Computed values

1. Ba$_{3}$InN$_{3}$ (P4/nmm): DFT-r2SCAN magnetization M 0.00 Bohr magnetons per atom
2. LaAgRuO$_{4}$ (Pmc2$_{1}$): DFT-r2SCAN theoretical density 6.83 g/cm³, formation energy with respect to competing phases 91 meV atom⁻¹, E$_{coh}$ per atom 5.35 eV/atom, DOS at the Fermi level 0.20 per eV per atom
3. Ba3Ru2P4 (Pnma): DFT-r2SCAN magnetization M 0.00 Bohr magnetons per atom
4. ZnGeSiO$_{5}$ (Pnma): DFT-r2SCAN volume per atom 10.5 Å^3/atom
5. HfWO$_{5}$ (P2$_{1}$/c), no spin: r²SCAN+rVV10 computed VBM–CBM gap 3.38 eV
6. YCoHfN$_{3}$ (C2/m): DFT-r2SCAN volume per atom 12.6 Å^3/atom
7. CoGaAl (Cmmm): DFT-r2SCAN theoretical density 6.09 g/cm³, formation energy with respect to competing phases 59 meV atom⁻¹, E$_{coh}$ per atom 4.02 eV/atom, DOS at the Fermi level 0.27 per eV per atom
8. U$_{2}$Os$_{3}$Si (P6$_{3}$/mmc): DFT-r2SCAN shear elastic modulus 46 GPa, Young's modulus E 129 GPa
9. Nb$_{3}$C (C2/m): DFT-r2SCAN theoretical density 7.87 g/cm³, formation energy with respect to competing phases 106 meV atom⁻¹, E$_{coh}$ per atom 7.07 eV/atom, DOS at the Fermi level 0.53 per eV per atom
10. Sc$_{4}$Mn$_{4}$Si$_{7}$ (I4/mmm): DFT-r2SCAN maximum local moment m$_{max}$ 2.35 Bohr magnetons, magnetisation μ$_{0M}$ 0.00 T, abs(P(E$_{F}$)) 0.00 %, energy advantage of parallel spin alignment over the best alternative arrangement -50 meV per magnetic atom
11. Ti2Pt3Ag (Pmmm): DFT-r2SCAN theoretical density 13.94 g/cm³, formation energy with respect to competing phases 40 meV atom⁻¹, E$_{coh}$ per atom 5.69 eV/atom, DOS at the Fermi level 0.60 per eV per atom
12. Cu$_{5}$FeSc$_{4}$Al$_{2}$O$_{13}$ (P$\bar{6}$m2): r²SCAN+U maximum local moment m$_{max}$ 3.66 Bohr magnetons, magnetisation μ$_{0M}$ 0.00 T, energy advantage of parallel spin alignment over the best alternative arrangement -334 meV per magnetic atom
13. MoAgAsS (P63mc), (10-10) surface: DFT-r2SCAN surface energy γ 1.22 J m⁻²
14. PdVSe4 (P-3m1): DFT-r2SCAN formation energy -0.55 eV/atom
15. La5CuTi3O15 (P3c1): r²SCAN+U (remark: the magnetic order is undecided) magnetization M 0.08 Bohr magnetons per atom
16. AuSb$_{4}$P$_{5}$ (P2$_{1}$): r²SCAN+rVV10 formation energy 0.03 eV/atom
17. aluminum phosphate (Fddd): r²SCAN+rVV10 magnetization M 0.00 Bohr magnetons per atom
18. MnHfF6 (Fm-3m): DFT-r2SCAN theoretical density 4.17 g/cm³, formation energy with respect to competing phases 2 meV atom⁻¹, E$_{coh}$ per atom 5.49 eV/atom; vs expt.: density = 4.25 g/cm³ (X-ray density, X-ray powder diffraction)
19. ZnMo$_{2}$O$_{7}$ (P1): DFT-r2SCAN shear elastic modulus 31 GPa, Young's modulus E 79 GPa
20. NaLaTc$_{2}$O$_{6}$ (Pmc2$_{1}$): DFT-HSE06 magnetization M 0.00 Bohr magnetons per atom
21. BiFe$_{3}$O$_{6}$ (C2/c): r²SCAN+U+rVV10 maximum local moment m$_{max}$ 3.91 Bohr magnetons, magnetisation μ$_{0M}$ 0.00 T, energy advantage of parallel spin alignment over the best alternative arrangement -241.9 meV per magnetic atom
22. WRe (Fd$\bar{3}$m): DFT-r2SCAN theoretical density 20.03 g/cm³, formation energy with respect to competing phases 121 meV atom⁻¹, E$_{coh}$ per atom 7.64 eV/atom, DOS at the Fermi level 0.66 per eV per atom
23. Ba$_{2}$Sb$_{2}$O$_{5}$ (Pnma): diffusion Monte Carlo on cohesion (with LDA's fixed nodes) E$_{coh}$ (DMC) 4.79 eV/atom
24. Cu$_{2}$TaO$_{3}$ (P1): DFT-r2SCAN theoretical density 7.53 g/cm³, formation energy with respect to competing phases 41 meV atom⁻¹, E$_{coh}$ per atom 5.93 eV/atom, DOS at the Fermi level 0.05 per eV per atom